{"compound": "V7Fe6", "space_group": "R-3m", "method": "PBEsol+SOC", "theoretical band gap [eV]": 0.00}
{"compound": "Ta2VFe", "space_group": "Fm-3m", "method": "MS0", "theoretical band gap [eV]": 0.00}
{"compound": "BiCa2S", "space_group": "R-3m, rhombohedral", "system": "(11-20) facet, 6.0-Å-thick slab", "method": "r2SCAN", "theoretical band gap [eV]": 0.00}
{"compound": "AuRhMg2", "space_group": "Fm-3m, cubic", "system": "(110) facet, 8.9-Å-thick slab", "method": "r2SCAN", "theoretical band gap [eV]": 0.00}
{"compound": "Cu2PdAg5Fe", "space_group": "Fmm2, orthorhombic", "method": "PBEsol", "theoretical band gap [eV]": 0.00}
{"compound": "V2TiHfGe2", "space_group": "Cmcm, orthorhombic", "method": "BEEF-vdW", "theoretical band gap [eV]": 0.00}
{"compound": "Ni2CoMoSi5", "space_group": "Imm2, orthorhombic", "method": "PBEsol", "theoretical band gap [eV]": 0.00}
{"compound": "NiGeO3", "space_group": "R-3", "method": "HSE06", "theoretical band gap [eV]": 4.68}
{"compound": "Sr5O4", "space_group": "I4/m", "system": "(001) surface, 10.4 Å film", "method": "HSE06", "theoretical band gap [eV]": 0.66}
{"compound": "HfTi3P2", "space_group": "I4mm", "system": "(100) surface, 5.4 Å film", "method": "HSE06", "theoretical band gap [eV]": 0.00}
{"compound": "TeO2", "space_group": "Fdd2, orthorhombic", "system": "(100) facet, 9.7-Å-thick slab", "lab value": "bulk TeO2 (amorphous): optical gap = 3.44 eV", "method": "HSE06", "theoretical band gap [eV]": 3.89}
{"compound": "Rh3Ir7", "space_group": "C2/m, monoclinic", "system": "(010) facet, 5.7-Å-thick slab", "method": "HSE06", "theoretical band gap [eV]": 0.00}
{"compound": "BaHfS3", "space_group": "R-3c", "system": "(10-10) surface, 8.1 Å film", "method": "HSE06", "theoretical band gap [eV]": 2.86}
{"compound": "ZnAg2Sc", "space_group": "P4mm, tetragonal", "system": "(110) facet, 4.7-Å-thick slab", "method": "N12", "theoretical band gap [eV]": 0.00}
{"compound": "TlF3", "space_group": "Pnma, orthorhombic", "system": "(010) facet, 3.5-Å-thick slab", "method": "PBEsol", "theoretical band gap [eV]": 2.66}
{"compound": "AlCu2BSe4", "space_group": "I-4, tetragonal", "method": "PBEsol", "theoretical band gap [eV]": 1.38}